First-principles data

Formula & Space group & Case & Method & Remark & Result \\
\hline
3R-MoS$_2$ & R3m, No. 160 & In$_\text{Mo}$ & r²SCAN+rVV10 & this charge state isn't settled & net atomic charge of In from Bader analysis, defect charge state 0 1.36 e; net atomic charge of In from Bader analysis, defect charge state -1 1.36 e \\
clean GaAs (110) facet & - & neutral In atom on Ga's site, 1.35 nm² surface cell & r²SCAN+rVV10 & - & Bader charge of the In atom (in the top atomic layer) 0.75 e; Bader charge of the In atom (in the second atomic layer) 0.79 e; Bader charge of the In atom (in the third atomic layer) 0.80 e; Bader charge of the In atom (in the fourth atomic layer) 0.82 e; Bader charge of the In atom (in the sixth atomic layer) 0.82 e \\
bare (111) facet of bixbyite-structured In$_2$O$_3$ & - & top In atom (originally bonded to 5 O) carrying 3 Cl and 1 DME (the surface has 3 H on its O atoms; DME = 1,2-dimethoxyethane), 1.78 nm² surface cell & r²SCAN+rVV10 & a state may be metastable & Bader atomic charge of In 1.85 e; Σq_Bader over the ligands -1.80 e; Δz(In), outward positive 2.64 Å; d$_{min}$(In–surface) 2.14 Å; remaining back-bond count of the In atom to the surface 1 \\
InF$_3$(01-12) & - & top In atom (originally bonded to 6 F) carrying 2 I (the surface has 2 F fewer), 1.17 nm² surface cell & r²SCAN+rVV10 & a state may be metastable & Bader atomic charge of In 1.92 e; Σq_Bader over the ligands -0.69 e; Δz(In), outward positive 0.14 Å; d$_{min}$(In–surface) 2.06 Å; remaining back-bond count of the In atom to the surface 4 \\
monoclinic ordered Hf$_{0.5}$Zr$_{0.5}$O$_2$ & P2$_1$, No. 4 & In$_\text{Hf}$, alloy with ordered site occupancies & DFT (r2SCAN) & - & net atomic charge of In from Bader analysis, defect charge state +1 2.00 e; net atomic charge of In from Bader analysis, defect charge state -1 2.03 e \\
rutile SnO$_2$ & P4$_2$/mnm, No. 136 & In$_\text{Sn}$ & DFT (r2SCAN) & - & net atomic charge of In from Bader analysis, defect charge state -1 2.04 e \\
Al$_2$MgO$_4$ spinel & - & In$_\text{Al}$ & DFT (r2SCAN) & - & net atomic charge of In from Bader analysis, defect charge state 0 1.94 e; net atomic charge of In from Bader analysis, defect charge state -2 0.73 e \\
α-Al$_2$O$_3$ & - & In$_\text{Al}$ & DFT (r2SCAN) & - & net atomic charge of In from Bader analysis, defect charge state 0 1.99 e; net atomic charge of In from Bader analysis, defect charge state -2 0.86 e \\
cubic CaF$_2$ & - & In$_\text{Ca}$ & DFT (r2SCAN) & - & net atomic charge of In from Bader analysis, defect charge state +1 2.22 e; net atomic charge of In from Bader analysis, defect charge state -1 0.96 e; net atomic charge of In from Bader analysis, defect charge state -3 -0.40 e \\
2H-WSe$_2$ & - & In$_\text{W}$ & r²SCAN+rVV10 & this charge state isn't settled & net atomic charge of In from Bader analysis, defect charge state -1 1.20 e \\
cubic Y$_2$O$_3$ & - & In$_\text{Y}$, substitutional site 8a, coordination number 6 with O ligands, mean bond length at the site 2.28 Å & DFT (r2SCAN) & - & net atomic charge of In from Bader analysis, defect charge state 0 1.94 e; net atomic charge of In from Bader analysis, defect charge state -2 0.76 e \\
orthorhombic HfO$_2$ & Pca2$_1$, No. 29 & In$_\text{Hf}$ & DFT (r2SCAN) & - & net atomic charge of In from Bader analysis, defect charge state +1 2.04 e; net atomic charge of In from Bader analysis, defect charge state -1 2.03 e \\